DFT results

DFT-r2SCAN run on Cu4S16Ti7(10-11) surface [R3m], top layer Cu, then 3 S finished: work function Φ = 5.4 eV